Computed values

Crystal	Symmetry	Case	Theory	Remark	Result
Ni(Me-amd)2 adsorbed on Si-terminated NiSi2(111)	-	Me-amd: N,N'-dimethylacetamidinate	RPBE//rev-vdW-DF2	the same calculation in rev-vdW-DF2 missed its lab check	ΔE_ads (negative for stable adsorption) -1.86 eV; energy of formation from Ni(s), CH4(g), NH3(g) and H2(g) 10.23 eV
Si(110) surface with each topmost Si atom bonded to one H atom	-	etch step (*Si)(*SiH)SiF2 + HF(g) + H2O(g) → (*SiH)SiF3 + *SiH + H2O(g) (HF breaking the Si-Si back bond, with H2O as the proton's relay; once the site has reacted with 1 HF), periodic slab with a lateral area of 1.25 nm²	HSE06-D3(BJ)//r2SCAN+rVV10 with a ωB97M-V cluster correction	not checked against measurements	energy of co-adsorption of both molecules prior to reaction (exothermic negative) -0.76 eV; ΔE_rxn with reactants and products at infinite separation -2.02 eV; reaction energy ΔE_r (free reactants to adsorbed products, desorption excluded) -2.04 eV; E_des of the gaseous product 0.01 eV
reaction Ru(CH3C(O)CHC(CH2)O)(acac)(CO)2* → Ru(acac)(CO)2* + CH3C(O)CHC(CH2)O* on Ru(0001)	-	acac: acetylacetonate	r2SCAN+rVV10//rev-vdW-DF2	the same calculation in rev-vdW-DF2 missed its lab check; no saddle, as the path falls straight to the products	energy barrier of the proposed pathway from the adsorbed reactant 0.48 eV
a-Si3N4 slab terminated by NH2 (4.3 nm⁻²) and NH (4.3 nm⁻²)	-	reaction N-H* + HfCl4 → N-HfCl3* + HCl at a full inhibitor layer of 1,2-ethanedithiol (bound by ethanedithiol + NH2* → C2H5S2* + NH3; 3.4 per nm²), less one molecule per cell,, supercell area 1.16 nm², p_gas = 10 Pa	transition-state theory on optB88-vdW//r2SCAN+rVV10	not checked against measurements; a lower path may exist; an unconfirmed saddle; its edge-sharing tetrahedra may be unusually reactive; one patch of a glass that a learned potential made; the reference layer relaxed to a lower form; the slab has a lower form; with estimated vibrations	decadic logarithm of the rate coefficient in s⁻¹ for reaction out of the adsorbed state at 250 °C -2.2
gas-phase dissociative ionization e⁻ + SbPhCl2 → SbPhCl + Cl⁺ + 2 e⁻	-	-	PBE0-D3(BJ)//ωB97X-D3(BJ)	not checked against measurements	thermodynamic energy threshold E_thr at 0 K 16.33 eV
a-HfO2 surface at a coverage of 6.7 OH/nm²	-	band of the O-H stretch of OH bonded to two Hf (the 3rd highest in wavenumber of 3 such; one mode per cell), lateral cell size 1.2 nm²	rev-vdW-DF2	such values missed their lab check in r2SCAN+rVV10; one small patch, and a learned potential made the glass	harmonic frequency 3627 cm^-1
perovskite modification of CaTiO3	-	(110) film at +2% biaxial strain, space group Pna21, pseudocubic axes a ≤ b	PBEsol on r2SCAN+rVV10 geometries	not checked against measurements	average a-axis dynamical effective charge of calcium 2.44 e; mean Born effective charge Z*_bb of Ca 2.44 e; average Born effective charge of Ca along the c axis 2.45 e; average a-axis dynamical effective charge of titanium 6.86 e; mean Born effective charge Z*_bb of Ti 6.86 e; average Born effective charge of Ti along the c axis 6.27 e
Al(C2H5)Cl* → AlCl* + C2H5* on Al/Ir-terminated IrAl(110)	-	-	harmonic transition-state theory on RPBE//rev-vdW-DF2	-	log10(k_1/s⁻¹), forward step, T = 200 °C 5.0; log10(k_1/s⁻¹), forward step, T = 300 °C 6.3; log10(k_1/s⁻¹), forward step, T = 400 °C 7.2; log10 of the backward rate constant in site⁻¹ s⁻¹ at 300 °C and unit coverages 4.7
a-SiOCN containing 11 at.% H (Si40O40N18C10H14 cell)	-	reaction Si-N + NH3 → Si-NH2 + H-N of one molecule with one Si-N bond, at a representative 1.73 Å Si–N bond, attacked Si coordinated by 2 O, 1 N and 1 C, leaving N by 3 Si at 116° and 118° to the bond	r2SCAN+rVV10	this method missed its lab check on reaction energies; the glass is a bond-switching model; the attacked bond doesn't fully break	net reaction energy E_rxn (reference: molecule in vacuum and empty glass matrix, negative values favorable) 1.68 eV
a-SiO2 with OH coverage of 4.1 nm⁻²	-	C atom (in a molecule with no bond to the surface; bonded to 2 H and 2 C) of intact adsorbed EtCOOH, coverage 0.69 × 10¹⁴ cm⁻²	PBEsol ΔSCF on r2SCAN+rVV10 geometries	not checked against measurements; one small patch, and a learned potential made the glass; the surface is metastable, as it has a lower form	core-level C 1s binding-energy shift (relative to C bonded to 2 H and 2 C in gaseous EtCOOH) -0.92 eV
InGaZnO4 (indium gallium zinc oxide)	P2/m, monoclinic	Li_{Zn}–Sn_{Ga} complex, cation-ordered supercell, global-minimum configuration found per charge state	HSEsol	the pair may not be bound; the supercell may bias an open shell's anisotropy; not checked against measurements	dE_f/dε_∥ ((001) biaxial strain, tension positive, charge state +2, E_F = E_VBM) 64 meV/%; formation energy strain slope, uniaxial tension ∥ [100], q = +2, E_F − E_VBM = 0 -2 meV/%
Al2Cl6(ads) on clean Cu(111)	-	molecular adsorbate, areal density 1.14 nm⁻²	rev-vdW-DF2	partly dissociated, with a bond stretched by over 18%; at best metastable, as a reacted form is lower in r2SCAN+rVV10	shortest Al-Cu bond length between adsorbate and surface 2.54 angstrom
isolated neutral Ir–Pt atom pair	-	energy: CM frame, scattering: classical, potential: repulsive part, state: lowest found	scalar-relativistic LDA	not checked against measurements	momentum-transfer cross section at 100 eV 5.33 Å²; momentum-transfer cross section at 300 eV 3.68 Å²; momentum-transfer cross section at 1000 eV 2.25 Å²; momentum-transfer cross section at 3000 eV 1.32 Å²
polar orthorhombic (Pca21) Hf0.5Zr0.5O2 with La on 6.25% of the cation sites, Y on 6.25% of the cation sites and compensating vacancies on 3.12% of the O sites	-	stress-free, one quasi-random Hf14Zr14La2Y2O62 cell, lowest unconstrained path found for polarization reversal in 32 formula units	r2SCAN+rVV10	not checked against measurements; the saddle is unconfirmed	ΔE_sw (switching barrier) 68.4 meV per formula unit
gas-phase dissociation Hf(MeCp)(NMe2)⁻ → Hf(MeCp)⁻ + NMe2	-	-	ωB97M-V//ωB97X-D3(BJ)	not checked against measurements; a ground state's spin is unsure	dissociation energy D_0 3.92 eV
breakup of surface-bound SiIOC(CH3)(CHC(CH3)(O)) into surface-bound acac and SiI fragments on the IrSi(011) slab terminated by silicon (bulk cell edges b < a < c)	-	acac: acetylacetonate	rev-vdW-DF2	this method missed its lab check; a much lower path may exist	activation energy from the adsorbed reactant 1.28 eV
a-In–Ga–Zn–O with cation ratio In:Ga:Zn = 2:1:1	-	O atom (bonded to 3 In and 1 Zn at 2.12 to 2.37 Å), pristine structure from quench run 5	r2SCAN meta-GGA	such values missed their lab check; a learned potential made the glass	electric quadrupole coupling constant C_Q of the O-17 nucleus -3.16 MHz; EFG tensor asymmetry 0.19
one In atom on a free-standing 1H-MoSe2 monolayer with a top-bottom Se vacancy pair at the closest possible separation	-	-	r2SCAN+rVV10	this method missed its lab check; the top is a crossing of two electronic states	penetration transition-state energy vs. free atom 0.15 eV; energy change on moving one In atom from the bulk to the transition state for crossing the sheet 2.80 eV; saddle-point energy for permeation through the sheet, relative to an adatom on the pristine sheet 1.36 eV
Si3Ge (space group P-4m2) in which N replaces 6.25% of the Ge atoms (7.5×10²⁰ cm⁻³)	-	ordered alloy, periodic array of neutral dopants, at the undoped r2SCAN lattice, site symmetry m, no spin-orbit coupling	r2SCAN meta-GGA	not checked against measurements; another form is close in energy, and other methods may prefer it; other states lie between the host-like edges	calculated dopant-induced band-gap change ΔE_g between host-derived band edges 0.056 eV
isolated neutral Ar–As atom pair	-	lowest potential curve found, separated-atom asymptote set to zero	scalar-relativistic Hartree-Fock	not checked against measurements	interatomic potential energy U(r) at r = 0.5 Å 1160.5 eV; interatomic potential energy U(r) at r = 0.6 Å 635.9 eV; interatomic potential energy U(r) at r = 0.7 Å 381.2 eV; interatomic potential energy U(r) at r = 0.8 Å 246.4 eV; interatomic potential energy U(r) at r = 0.9 Å 166.0 eV; interatomic potential energy U(r) at r = 1 Å 113.1 eV
SiH3(NiPr2) adsorbed on bare NiSi(010), in the setting Pnma, whose b is the shortest axis	-	coverage 0.89 per nm², intact	r2SCAN+rVV10	the thin slab distorts; the surface is metastable, as it has a lower form	minimum Si_ads–Si_surf bond length 2.62 angstrom; shortest Si-Ni bond length between adsorbate and surface 2.19 angstrom; shortest N-Si bond length between adsorbate and surface 2.17 angstrom; shortest H-Ni bond length between adsorbate and surface 1.57 angstrom; largest Si-H bond length change, adsorbed minus free molecule 0.242 angstrom; largest Si-N bond length change, adsorbed minus free molecule 0.130 angstrom
bulk Si (Fd-3m) containing Bi_Si defects at a site fraction of 1.56% (7.7×10²⁰ cm⁻³)	-	periodically doped with neutral impurities, r2SCAN cell parameters from before doping, excluding SOC	TASK on r2SCAN geometries	not checked against measurements	E_F − E_C (undoped host with the same number of electrons in jellium) 0.248 eV
Ta	Im-3m, cubic	-	RPBE	-	relaxed volume difference with respect to the rev-vdW-DF2 value 3.6 %
reaction Si(NCO)4(g) → Si(NCO)3(g) + NCO(g)	-	-	B2GP-PLYP-D3(BJ)//ωB97X-D3(BJ)	not checked against measurements	BDE(0 K) 5.42 eV
fifth transition state in the aqueous cleavage of the Si-N bond of Si(NH2)2F-NHSiH3 (a cluster model of silicon nitride) by H3PO4	-	4 further explicit waters, etchant at 1 mol/L, associative path; at this point: 2 H transfers	ωB97M-V/SMD//B3LYP-D4	-	Wiberg index of the scissile Si–N bond to the leaving group 0.56; intrinsic atomic orbital (IAO) charge on the Si center 1.79 e; charge of the departing N atom in the intrinsic atomic orbital basis -1.05 e
reaction Ti(N(CH3)2)2(HCl)(NH2)Cl* → Ti(N(CH3)2)2(NH2)Cl* + HCl* on N/Ti-terminated TiN(100)	-	-	harmonic transition-state theory on r2SCAN+rVV10//rev-vdW-DF2	the same calculation in rev-vdW-DF2 missed its lab check on barriers; freeing the products takes more than this barrier; only an estimate, as no saddle converged; a reactant or product has no intact minimum	log10(k_1/s⁻¹), forward step, T = 200 °C 10.4; log10(k_1/s⁻¹), forward step, T = 300 °C 10.8; log10(k_1/s⁻¹), forward step, T = 400 °C 11.1
hydrogen-terminated Si(001)-2×1 surface	-	reaction AsH3(g) + H* → AsH2* + H2(g) (exchange with a surface group; the two bonds swap partners) at a surface Ge atom next to Ge, 2.36 nm² slab cell	RPBE//r2SCAN+rVV10	not checked against measurements	energy barrier measured from the adsorbed state 1.71 eV; E_TS relative to separated reactants 1.88 eV; reverse activation energy from the adsorbed products 1.99 eV; energetic span δE, max(E_j − E_i) with state j after state i, desorption included 1.88 eV
a-In–Ga–Zn–O with cation ratio In:Ga:Zn = 3:2:1	-	O atom (bonded to 1 In, 1 Ga and 2 Zn; 2.99 Å from the defect) at an O vacancy holding one H (charge -1; as H on metal; the missing O was bonded to 2 In and 2 Ga; nearest metals Ga at 2.0 Å, In at 2.1 Å, In at 2.2 Å, Ga at 2.2 Å and In at 3.5 Å)	r2SCAN meta-GGA	such values missed their lab check; a learned potential made the glass; metals trap two of the electrons, and in HSE06 such forms are almost never as stable as charge +1	electric quadrupole coupling constant C_Q of the O-17 nucleus -3.61 MHz; EFG tensor asymmetry 0.88
AlSb	F-43m	Zn on Al's site, charge -1, no free-carrier scattering, 1e20 defects/cm³, 300 K, relaxation-time approximation	HSE06 (partly with r2SCAN force constants) + T-matrix and Boltzmann transport	the same calculation in r2SCAN missed its lab check on dopants that give free carriers; the defect's scattering is probably a little low	frequency at which the cumulative κ_L reaches 50% of its total 1.5 THz; mean free path below which phonons carry 50% of the heat 300 nm
near-interface Si dangling bond with two C and one N back-bonds at nitrided SiO2 on 4H-SiC(11-20)	-	0.7 Å on the 4H-SiC side of interface 2	HSE06 hybrid DFT	one site in one model; this method failed its lab check	(+1/0) charge transition level above the VBM of 4H-SiC 1.41 eV; energy of the 4H-SiC CBM above the +1/0 transition level 1.73 eV; trap energy E_T − E_V for the +1/0 transition, with respect to the a-SiO2 valence band 4.00 eV; (+1/0) charge transition level below the CBM of amorphous SiO2 3.47 eV; (0/-1) charge transition level above the VBM of 4H-SiC 2.77 eV; energy of the 4H-SiC CBM above the 0/-1 transition level 0.37 eV
In-Ga-O in the amorphous phase (In:Ga at. ratio 3:1)	-	In atom (bonded to 5 O; 3.94 Å from the defect) at interstitial H (charge +1; as a hydroxyl; nearest metals In at 2.6 Å, In at 2.7 Å, In at 2.8 Å, Ga at 2.9 Å and In at 3.5 Å)	LAK on r2SCAN geometries	such values missed their lab check, which had only other elements; a learned potential made the glass	¹¹⁵In NQCC (C_Q) -153 MHz
bare W(110)	-	inhibitor layer of 3-hexyne (bound by hexyne → C6H9* + ½ H2), 1.48 nm² cell, 0.7 molecules per nm²	r2SCAN+rVV10	-	θ_vdW 0.23; widest opening diameter 8.4 angstrom; mean height of the topmost atoms of the molecules above the surface 4.7 angstrom